Compound  Space group  System  Method  Remark  Result  observed
Lu1 O3 V1  #62  -  WC  -  density of states within about 0.4 eV of the Fermi level 0.481 states/eV per atom; spin polarisation near the Fermi level 99.92 %; largest spin moment on one atom 1.795 μB  ordered moment 1.18 μB (distorted perovskite, for V, 4.2 K, neutron diffraction)
Mo3 Ti1  #65  (010) surface, 9.0 Å film  HSEsol  -  work function 4.73 eV  -
Fe2 Ge1  #189  (10-10) surface, 5.7 Å film  DFT-PBEsol  -  work function 4.75 eV  -
Cl6 Pd1 Tl2  #225  (110) surface, 13.7 Å film  DFT-r2SCAN  -  ionization potential 7.49 eV  -
Al4 Rh1 Ru3  #123  (110) surface, 6.3 Å film  r2SCAN+SOC  -  work function 4.75 eV  -
La3Pd4Zn4  C2/m  Pt substituting for Pd (next to 3 La and 6 Zn), 1 in 12  OFR2  doubtful: it includes the strain energy of another functional's geometry  substitution energy -0.53 eV  -
anorpiment (As2S3)  P-1  Sb substituting for S (site 5 of 6), 1 in 24  rVV10  -  computed gap between filled and empty levels 0.342 eV  -
Fe1 Mn1 S3  #11  (110) surface, 11.2 Å film  DFT-HSE06  doubtful  work function 4.69 eV  -
Ni4 O5 Zn1  -  (001) thin film, about 7 Å thick ({110} on the underlying cubic axes), with Co for the outermost Ni  DFT-HSE06  -  net moment 1.00 μB per atom  -
S1 Se7 Sn3 Ta1  #6  two-dimensional structure, 1 layer  HSE06+D3(BJ)  doubtful: it includes the strain energy of another functional's geometry  energy of formation -0.40 eV per atom  -
Ge5 Sn2  #1  neutral Sn-site vacancy (site 2 of 4), 28-atom cell  DFT-r2SCAN  -  mean outward shift of the defect site's first shell of neighbours -0.424 Å; largest shift of a host atom 0.556 Å  -
Mo2 P7 Ta3 W2  #156  neutral interstitial B atom, 42-atom cell  HISS  -  density of states within about 0.4 eV of the Fermi level 0.303 states/eV per atom  -